When Ta2W5MoN8 (P1) is calculated with MS0, the near-Fermi-level density of states (DOS, window half-width ≈ 0.4 eV) is 0.432 states/eV per atom.

We ran r²SCAN+SOC on a neutral zirconium monovacancy in Cr3Zr2Si (P63/mmc) (36 atoms per supercell) and found that its near-Fermi-level density of states (DOS, window half-width ≈ 0.4 eV) is 0.863 states/eV per atom.

We ran PBEsol on Ru3V2 (I4/mmm) and found that its near-Fermi-level density of states (DOS, window half-width ≈ 0.4 eV) is 0.925 states/eV per atom.

When a neutral silver monovacancy (site 2 of 4) in Ag2Pt3 (P1) (30 atoms per supercell) is calculated with HSE06, the near-Fermi-level density of states (DOS, window half-width ≈ 0.4 eV) is 0.596 states/eV per atom.

We ran HSE06 on InCrHf2 (P4/mmm) and found that its near-Fermi-level density of states (DOS, window half-width ≈ 0.4 eV) is 0.413 states/eV per atom.

We ran r²SCAN on a neutral tantalum monovacancy (13-fold site) in Ni2Ta3 (I4/mmm) (25 atoms per supercell) and found that its near-Fermi-level density of states (DOS, window half-width ≈ 0.4 eV) is 0.827 states/eV per atom.

We ran rev-vdW-DF2 on AlAg4Mg3 (R-3m) and found that its near-Fermi-level density of states (DOS, window half-width ≈ 0.4 eV) is 0.257 states/eV per atom.

We ran PBEsol on MnSrSi (P4/nmm) and found that its near-Fermi-level density of states (DOS, window half-width ≈ 0.4 eV) is 0.754 states/eV per atom, its near-E_F spin polarization is -20.76 %, its G_H is 25.14 GPa, its polycrystalline Young's modulus (Hill) is 60.74 GPa, its elastic stiffness c11 is 87.14 GPa and its elastic stiffness c12 is 30.65 GPa.

We ran HSE06 on Pt2CaO4 (P42/mmc) and found that its near-Fermi-level density of states (DOS, window half-width ≈ 0.4 eV) is 0.434 states/eV per atom.

When a boron dopant on a nitrogen site in Nb2CN (Cmc21) (1/8 substitution) is calculated with r²SCAN-L, the near-Fermi-level density of states (DOS, window half-width ≈ 0.4 eV) is 0.616 states/eV per atom.

When In substituting for Si (site 4 of 4) in Sn2GeSi2 (Imm2) (12.5% In) is calculated with LDA, the near-Fermi-level density of states (DOS, window half-width ≈ 0.4 eV) is 0.149 states/eV per atom.

We ran MS1 on an oxygen dopant on a nitrogen site (6-fold site) in Fe2Ba2LiN3 (C2/c) (1/12 substitution) and found that its near-Fermi-level density of states (DOS, window half-width ≈ 0.4 eV) is 0.269 states/eV per atom, its near-E_F spin polarization is 9.88 %, its cell spin magnetic moment is 0.714 μB and its largest on-site spin moment is 2.319 μB.

When PdHf2Si2 (Immm) is calculated with r²SCAN+SOC, the near-Fermi-level density of states (DOS, window half-width ≈ 0.4 eV) is 0.494 states/eV per atom.

We ran optB88-vdW on a zinc dopant on an aluminum site (site 3 of 3) in Al3Cu4 (R3m) (Zn doping level: 4.76%) and found that its near-Fermi-level density of states (DOS, window half-width ≈ 0.4 eV) is 0.292 states/eV per atom.

When a neutral iron monovacancy (site 2 of 3) in Co6Fe5Si (Immm) (24 atoms per supercell) is calculated with PBEsol, the near-Fermi-level density of states (DOS, window half-width ≈ 0.4 eV) is 0.702 states/eV per atom, the near-E_F spin polarization is -40.16 %, the cell spin magnetic moment is 41.69 μB and the largest on-site spin moment is 2.776 μB.

When Ca2Ni4AlGa3 (C222) is calculated with r²SCAN-L, the near-Fermi-level density of states (DOS, window half-width ≈ 0.4 eV) is 0.586 states/eV per atom.